Simulation summary

## monoclinic cesium potassium protactinium selenide Cs2KPaSe4 [P2/m]
r2SCAN+rVV10 results
volume: 35.5 Å³/atom